Simulation summary

Q: What does GGA-PBEsol give for a single adsorbed Ru atom on Ru(0001) surface-alloyed with Ag to 25% of the top layer (remark: the added element's arrangement is assumed)?
A: The energy change on swapping places with a surface atom is -1.593 eV.